RPBE + harmonic transition-state theory on rescaled r²SCAN geometries and vibrations predicts that P<sub>i</sub> migration in zirconium nitride (ZrN) [Fm-3m] (at rest P takes a site of N and pushes that atom out, under 1 bar each of PH3 and H2, as if the solution stayed dilute and no compound formed) (remark: not checked against measurements; the small cell strains the saddle, raising its energy) has a log10 of the permeability in atoms/(m s) (100 °C) of -88.5, a log10 of the permeability in atoms/(m s) (400 °C) of -38.6 and a log10 of the permeability in atoms/(m s) (800 °C) of -15.4.

PBEsol + harmonic transition-state theory on rescaled r²SCAN geometries and vibrations gives O migration by the interstitial mechanism in ZrC [Fm-3m] (at rest O takes a site of C and pushes that atom out, under 1 bar each of H2O and H2, as if the solution stayed dilute and no compound formed) (remark: not checked against measurements; reaching this path from the most stable site may cost more) a log10 of the permeability in atoms/(m s) (100 °C) of -28.0, a log10 of the permeability in atoms/(m s) (400 °C) of -6.3 and a log10 of the permeability in atoms/(m s) (800 °C) of 3.8.

PBEsol + harmonic transition-state theory on rescaled r²SCAN geometries and vibrations gives F<sub>i</sub> migration in Ta<sub>2</sub>AlC [P6<sub>3</sub>/mmc] (in the fastest direction, within the (001) plane, under 1 bar of F2, as if the solution stayed dilute and no compound formed) (remark: not checked against measurements; one saddle of the network is mostly a move of host atoms, with an assumed prefactor; beyond the dilute limit, so only a formal value) a log10 of the permeability in atoms/(m s) (100 °C) of 27.3, a log10 of the permeability in atoms/(m s) (400 °C) of 23.1 and a log10 of the permeability in atoms/(m s) (800 °C) of 21.3.

PBEsol + harmonic transition-state theory on rescaled r²SCAN geometries and vibrations gives He migration by the interstitial mechanism in Ti2N [P42/mnm] (in the fastest direction, along [001], under 1 bar of He, as if the solution stayed dilute and no compound formed) (remark: not checked against measurements; in at least one functional the barrier is too small to resolve; rough, as the barrier is comparable to kT) a log10 of the permeability in atoms/(m s) (100 °C) of -24.0, a log10 of the permeability in atoms/(m s) (400 °C) of -6.1 and a log10 of the permeability in atoms/(m s) (800 °C) of 2.2.

RPBE + harmonic transition-state theory on rescaled r²SCAN geometries and vibrations gives S migration by the interstitial mechanism in TaN [P-62m] (at rest S takes a site of N and pushes that atom out, in the fastest direction, along [001], under 1 bar each of H2S and H2, as if the solution stayed dilute and no compound formed) (remark: not checked against measurements; the small cell strains the interstitial, raising its energy; the small cell strains the saddle, raising its energy; one saddle of the network is mostly a move of host atoms, with an assumed prefactor; a lower path may have been missed) a log10 of the permeability in atoms/(m s) (100 °C) of -101.5, a log10 of the permeability in atoms/(m s) (400 °C) of -47.8 and a log10 of the permeability in atoms/(m s) (800 °C) of -22.8.

r²SCAN+rVV10 + harmonic transition-state theory on rescaled r²SCAN geometries and vibrations gives B<sub>i</sub> migration in tungsten mononitride (WN) [Pm-3m] (under 1 bar each of B2H6 and H2, as if the solution stayed dilute and no compound formed) (remark: not checked against measurements; a lower path may have been missed; beyond the dilute limit, so only a formal value) a log10 of the permeability in atoms/(m s) (100 °C) of -41.1, a log10 of the permeability in atoms/(m s) (400 °C) of -10.2 and a log10 of the permeability in atoms/(m s) (800 °C) of 4.2.

r²SCAN + harmonic transition-state theory predicts that F<sub>i</sub> migration in Ti<sub>2</sub>AlC [P6<sub>3</sub>/mmc] (in the fastest direction, within the (001) plane, under 1 bar of F2, as if the solution stayed dilute and no compound formed) (remark: not checked against measurements; one saddle of the network is mostly a move of host atoms, with an assumed prefactor; beyond the dilute limit, so only a formal value) has a log10 of the permeability in atoms/(m s) (100 °C) of 48.6, a log10 of the permeability in atoms/(m s) (400 °C) of 35.1 and a log10 of the permeability in atoms/(m s) (800 °C) of 28.9.

r²SCAN+rVV10 + harmonic transition-state theory on rescaled r²SCAN geometries and vibrations gives S<sub>i</sub> migration in tungsten carbide (WC) [P-6m2] (at rest S takes a site of C and pushes that atom out, in the fastest direction, within the (001) plane, under 1 bar of S2, as if the solution stayed dilute and no compound formed) (remark: not checked against measurements; the small cell strains the saddle, raising its energy; a lower path may have been missed) a log10 of the permeability in atoms/(m s) (100 °C) of -110.5, a log10 of the permeability in atoms/(m s) (400 °C) of -53.5 and a log10 of the permeability in atoms/(m s) (800 °C) of -27.1.